{"formula": "AgZn2GaS4", "sg": "I-42m", "xc": "WC", "computed band gap [eV]": 1.4}
{"formula": "monoclinic RbNa2Sc3Te6", "sg": "Cm", "xc": "HSE12", "computed band gap [eV]": 1.8}